First-principles data

Cu diffusion along the coincidence interface of Ru(0001) with β-Si3N4(0001) (surface cell ratio 25:3, misorientation 30°, ε1 = 2.6% and ε2 = 2.6% in Si3N4) was studied in r²SCAN (remark: this method missed its lab check; an idealized interface), where its energy of substitutional Cu above the most favourable Cu configuration there equals 0.00 eV, its relative stability of the Cu_Ru–V_Ru pair (energy above the most stable Cu state there) equals 1.07 eV and its energy difference between the Cu interstitial or interstitialcy and the most stable state of Cu there equals 0.93 eV.